Simulation summary

r2SCAN+rVV10 predicts that Ag(111) on a WC-terminated W2C(110) (ζ-Fe2N type) substrate has a work of separation of 2.37 J m-2, a W_adh (upper limit 2 × metal surface energy) of 2.37 J m-2, a contact angle (CA) of 23.7 deg and a metal–substrate distance of 1.86 angstrom.

r2SCAN+rVV10 predicts that the ML WSi2N4/HfSiS interface has an unrelaxed work of separation W_sep of 0.319 J m-2, an interlayer spacing at the contact of 3.27 angstrom, a WF of the contact of 4.75 eV and a vacuum level (VL) shift due to the added sheet of -0.0772 eV.

r2SCAN+rVV10 with HSE06 band edges predicts that a Fm-3m Al(100) contact on F-43m TmNiSb(100) (remark: this method failed a lab check: a barrier's change between two metals on one substrate; 4f levels left out) has an n-type Schottky barrier of 0.163 eV and a p-type Schottky barrier of 0.220 eV.

r2SCAN+rVV10 with HSE06 band edges predicts that a vertical ZrNI/SbI3 heterostructure of monolayers has a conduction-band offset (ZrNI minus SbI3) of -0.178 eV.

r2SCAN+rVV10 gives a film of P-1 HfZrO4(001) [baddeleyite (001)] on Cmce Bi2TeO6(010) a work of separation of 2.35 J m-2, a shortest nearest-neighbour distance across the interface of 2.09 angstrom and an interface dipole Δ of -0.405 eV.

HSE06 + SOC gives the AlAs1−xPx (x = 0.8125)/GaP heterojunction on AlAs0.1875P0.8125(001) a conduction-band offset (GaP minus AlAs0.1875P0.8125) of 0.415 eV, a valence-band offset (AlAs0.1875P0.8125 minus GaP) of -0.521 eV, a calculated E_g(AlAs0.1875P0.8125) of 2.15 eV and a calculated E_g(GaP) of 2.04 eV.

r2SCAN with hybrid band edges predicts that the a-Ba2La2O5–4H-SiC interface (remark: a learned potential made the glass; this method failed a lab check: barrier for electrons) has a conduction-band offset (Ba2La2O5 minus 4H-SiC) of -0.330 eV.

r2SCAN+rVV10 predicts that a film of P4_2/nmc ZrO2(001) on I4_1/a CaWO4(001) has a work of separation of 2.11 J m-2, a shortest nearest-neighbour distance across the interface of 2.27 angstrom and an interface dipole Δ of 0.0497 eV.

r2SCAN+rVV10 gives TiAl(101) on a S-terminated Ti2SC(0001) (211 MAX type) substrate a work of separation of 2.90 J m-2, a W_adh (upper limit 2 × metal surface energy) of 2.90 J m-2, a contact angle (CA) of 65.3 deg and a metal–substrate distance of 1.90 angstrom.

r2SCAN+rVV10 gives Au(111) on a LiNbO3(11−20) (lithium niobate type) substrate (remark: this method failed a lab check: a work of adhesion's change between two substrates) a work of separation of 0.590 J m-2, a W_adh (upper limit 2 × metal surface energy) of 0.594 J m-2 and a contact angle (CA) of 121 deg.

r2SCAN+rVV10 predicts that a film of Pnnm RuAs2(101) on F-43m InP(110) has a work of separation of 1.54 J m-2, a shortest nearest-neighbour distance across the interface of 2.30 angstrom and an interface dipole Δ of -0.0667 eV.

r2SCAN+rVV10 with HSE06 band edges gives Ia-3d Y3Al5O12(110) grown on F-43m ScNiSb(110) a valence-band offset (Y3Al5O12 minus ScNiSb) of -4.72 eV and a conduction-band offset (Y3Al5O12 minus ScNiSb) of 1.16 eV.

r2SCAN+rVV10 predicts that a film of Pm-3m TmAu(110) on Im-3m W(110), lattice match 3 has a work of separation of 3.41 J m-2, a shortest nearest-neighbour distance across the interface of 2.66 angstrom and a work function difference (TmAu minus W) of -1.47 eV.

r2SCAN+rVV10 gives Fd-3m SrPd2(111) on Pbam Ca2SnO4(010) (remark: this method failed a lab check: work of separation) a work of separation of 2.06 J m-2.

r2SCAN meta-GGA gives the a-Ti0.8Ta0.2O2.1–GaN interface (remark: a learned potential made the glass) a dielectric film density of 4.24 g cm⁻³ and an insulator ε_∞ of 4.57.

r2SCAN+rVV10 gives a film of R32 Ni3S2(10-11) on P-3m1 HfTe2(0001) a work of separation of 0.495 J m-2, a shortest nearest-neighbour distance across the interface of 2.63 angstrom and a work function difference (Ni3S2 minus HfTe2) of -0.176 eV.